## tetragonal ZnAl (space group P4/nmm), neutral aluminum vacancy defect (Vac_Al), supercell of 32 atoms, under zinc-rich conditions
optB88-vdW results
remark: doubtful: it includes the strain energy of another functional's geometry
defect formation enthalpy ΔH_f: 0.27 eV

## rhombohedral Ru5Ni(10-10) surface (space group R32), 8.0 Å thick layer
r2SCAN results
mean nearest-neighbour distance: 2.520 Å
vertical distance between the film's topmost and bottommost nuclei: 6.495 Å
minimum distance between any two atoms: 2.467 Å

## tetragonal Ba2SrCa(110) surface (space group P4mm), 13.5 Å thick layer
r2SCAN results
surface formation energy: 0.38 J m-2

## NbW4Mo5 (space group P4/mmm), (101) surface, 9.3 Å film
LDA results
N(E) within ~0.2 eV of E_F: 0.838 states/eV per atom